Computed values

Within DFT (PBEsol), Hf8BN3O4 (space group R-3m) (remark: doubtful: the cell and its end members may not have kept one structure) is found to have a formation energy referenced to the R-3m phases of Hf2BO and Hf2NO of -34.48 meV/atom.